Simulation summary

[r²SCAN+U] sodium uranium bromide (Na₂UBr₆) in P3̄m1: valence band edge splitting ΔEv between spin channels = 0.70 eV, CBM offset between the two spin channels = 1.04 eV
[r²SCAN+U] Rh₂ZnCuLa₄O₁₂ in P1̄: valence band edge splitting ΔEv between spin channels = 0.11 eV, CBM offset between the two spin channels = 1.80 eV